Q: What does r2SCAN give for GaCd2AgS4 (space group Pmn21)?
A: The average linear coefficient of thermal expansion (CTE) at 1000 K is 7.7 10⁻⁶/K and the average linear coefficient of thermal expansion (CTE) at 1300 K is 7.7 10⁻⁶/K.

Q: What does r2SCAN give for LiCaP3O9 (space group P-1)?
A: The band center of the strongest IR absorption is 886 1/cm, the IR intensity of the most intense mode is 1334 km/mol, the total IR intensity is 9563 km/mol and the maximum polar LO phonon wavenumber is 1331 1/cm.